According to r²SCAN+rVV10, PtNiO4 in P2/m (remark: doubtful: it includes the strain energy of another functional's geometry) has an energy of mixing ΔE_mix (reference states: NiO2 and PtO2, both in space group P-3m1) of 28.41 meV/atom.